Calculated properties

Within rev-vdW-DF2 on r²SCAN+rVV10 geometries, one NO molecule in borophosphosilicate glass with three B and two P to 14 Si (modelled as Si28B6P4O75) (at one cell's bottleneck, in a ring of 7 Si, 1 B, 3 P and 11 O atoms, centred 2.27 Å from the nearest atom of the undisturbed glass, closest contact O to O 2.57 Å) (remark: not checked against measurements; the glass is a bond-switching model; the search can miss sites where the gas takes an electron or reacts) is found to have a barrier to permeation (highest point of the easiest path through the glass, relative to the free gas) of 0.39 eV and a barrier to diffusion (highest point of the easiest path through the glass, relative to the lowest site) of 0.69 eV.
One H2 molecule in glassy Ga2O3 (at one cell's bottleneck, in a ring of 5 Ga and 5 O atoms, centred 1.68 Å from the nearest atom of the undisturbed glass, closest contact H to O 1.93 Å) was studied in r²SCAN+rVV10 (remark: not checked against measurements; a learned potential made the glass; bonds of the glass change; for the intact gas, which may also react with the glass), where its barrier to permeation (highest point of the easiest path through the glass, relative to the free gas) equals 2.11 eV, its barrier to diffusion (highest point of the easiest path through the glass, relative to the lowest site) equals 2.05 eV and its zero-point correction to the barrier to permeation equals 0.17 eV.